compound & space group & method & result & expt. \\
\hline
orthorhombic Cr3W2Si & Amm2, no. 38 & MACE-MPA-0 (machine-learned potential) & shear modulus (VRH average) 63.19 GPa; isotropic Young's modulus in the Voigt–Reuss–Hill (VRH) scheme 173.6 GPa; isotropic Poisson ratio (VRH) 0.374; longitudinal sound velocity v_l (polycrystalline) 5.195 km s⁻¹; polycrystalline transverse sound velocity 2.333 km s⁻¹; Debye temperature (elastic) 331.9 K & - \\
tetragonal SnScMg2 & P4/mmm, no. 123 & PET-OMat-S (machine-learned potential) & shear modulus (VRH average) 40.56 GPa; isotropic Young's modulus in the Voigt–Reuss–Hill (VRH) scheme 96.88 GPa; C11 102.5 GPa; C12 40.57 GPa; C13 23.85 GPa; C33 95.87 GPa & - \\
tetragonal Cu2Sc3Mg & P4/mmm, no. 123 & PET-MAD-S 1.6 (machine-learned potential) & shear modulus (VRH average) 30.78 GPa; isotropic Young's modulus in the Voigt–Reuss–Hill (VRH) scheme 79.08 GPa; C11 111.3 GPa; C12 40.89 GPa; C13 49.88 GPa; C33 64.31 GPa & - \\
rhombohedral Si3Ge7 & R3m, no. 160 & PET-OMAD-S (machine-learned potential) & shear modulus (VRH average) 43.02 GPa; isotropic Young's modulus in the Voigt–Reuss–Hill (VRH) scheme 107.3 GPa; C11 135.1 GPa; C12 43.11 GPa; C13 34.54 GPa; C33 142.2 GPa & - \\
monoclinic Al2Te2ClBr & Cm, no. 8 & PET-OMAD-S+D3(BJ) (machine-learned potential) & shear modulus (VRH average) 10.41 GPa; isotropic Young's modulus in the Voigt–Reuss–Hill (VRH) scheme 26.36 GPa; isotropic Poisson ratio (VRH) 0.266 & - \\
tetragonal Zr2LaBaO5 & P4/mmm, no. 123 & MACE-MPA-0 (machine-learned potential) & shear modulus (VRH average) 54.70 GPa; isotropic Young's modulus in the Voigt–Reuss–Hill (VRH) scheme 143.8 GPa; C11 282.9 GPa; C12 111.4 GPa; C13 76.97 GPa; C33 146.3 GPa & - \\
tetragonal Pt2Mo3W3 & P-4m2, no. 115 & EAM (force field) & shear modulus (VRH average) 34.62 GPa; isotropic Young's modulus in the Voigt–Reuss–Hill (VRH) scheme 96.74 GPa; C11 180.9 GPa; C12 145.4 GPa; C13 145.8 GPa; C33 177.1 GPa & - \\
cubic Be4SeO7 & F-43m, no. 216 & DFT (PBEsol) & shear modulus (VRH average) 120.4 GPa; isotropic Young's modulus in the Voigt–Reuss–Hill (VRH) scheme 298.3 GPa; C11 290.9 GPa; C12 139.9 GPa; C44 164.6 GPa; isotropic Poisson ratio (VRH) 0.239 & - \\
orthorhombic AlIn3Sc2N6 & Cmmm, no. 65 & PET-OMAD-S (machine-learned potential) & shear modulus (VRH average) 108.1 GPa; isotropic Young's modulus in the Voigt–Reuss–Hill (VRH) scheme 271.7 GPa; isotropic Poisson ratio (VRH) 0.256; longitudinal sound velocity v_l (polycrystalline) 7.084 km s⁻¹; polycrystalline transverse sound velocity 4.055 km s⁻¹; Debye temperature (elastic) 594.7 K & - \\
LiBa2AgP2 & P-6m2 & PET-OMAD-S+D3(BJ) (machine-learned potential) & shear modulus (VRH average) 35.03 GPa; isotropic Young's modulus in the Voigt–Reuss–Hill (VRH) scheme 86.22 GPa; C11 107.8 GPa; C12 29.34 GPa; C13 32.91 GPa; C33 78.37 GPa & - \\
tetragonal Ca2SbBr & P4/mmm, no. 123 & AM05 & shear modulus (VRH average) 22.75 GPa; isotropic Young's modulus in the Voigt–Reuss–Hill (VRH) scheme 56.28 GPa; C11 58.81 GPa; C12 29.42 GPa; C13 8.56 GPa; C33 114.0 GPa & - \\
AlAs & P42/mnm & DFT (r2SCAN) & shear modulus (VRH average) 23.43 GPa; isotropic Young's modulus in the Voigt–Reuss–Hill (VRH) scheme 63.20 GPa; C11 81.75 GPa; C12 69.56 GPa; C13 46.15 GPa & AlAs (F-43m): shear modulus = 42.4 GPa, Young's modulus = 116 GPa \\
tetragonal GaIn3Sb4 & P-4m2, no. 115 & DFT (PBEsol) & shear modulus (VRH average) 21.39 GPa; isotropic Young's modulus in the Voigt–Reuss–Hill (VRH) scheme 55.31 GPa; C11 75.61 GPa; C12 22.85 GPa; C13 34.73 GPa; C33 64.28 GPa & - \\
FeMnPt3Ni4 & Imm2 & MACE-MPA-0 (machine-learned potential) & shear modulus (VRH average) 86.42 GPa; isotropic Young's modulus in the Voigt–Reuss–Hill (VRH) scheme 226.3 GPa; maximum zone-centre phonon frequency ω_max of the modelled cell 241.8 cm⁻¹; mixing energy relative to FePt4Ni4 and FeMn4Ni4 in the I4/mmm structure -45.81 meV per atom; isotropic Poisson ratio (VRH) 0.309; longitudinal sound velocity v_l (polycrystalline) 4.878 km s⁻¹ & - \\
Mg2ZnCd2S2Te3 & Cm & MACE-MPA-0 (machine-learned potential) & shear modulus (VRH average) 15.65 GPa; isotropic Young's modulus in the Voigt–Reuss–Hill (VRH) scheme 41.35 GPa; maximum zone-centre phonon frequency ω_max of the modelled cell 301.2 cm⁻¹; mixing energy relative to Mg2Cd3S2Te3 and Mg2Zn3S2Te3 in the Imm2 structure 8.274 meV per atom; isotropic Poisson ratio (VRH) 0.321; longitudinal sound velocity v_l (polycrystalline) 3.692 km s⁻¹ & - \\
triclinic Pt2IBr3 & P1, no. 1 & DFT (PBEsol) & shear modulus (VRH average) 6.68 GPa; isotropic Young's modulus in the Voigt–Reuss–Hill (VRH) scheme 16.63 GPa; maximum zone-centre phonon frequency ω_max of the modelled cell 242.2 cm⁻¹; mixing energy relative to PtI2 and PtBr2 in the P21/c structure 4.885 meV per atom; isotropic Poisson ratio (VRH) 0.244; longitudinal sound velocity v_l (polycrystalline) 1.647 km s⁻¹ & - \\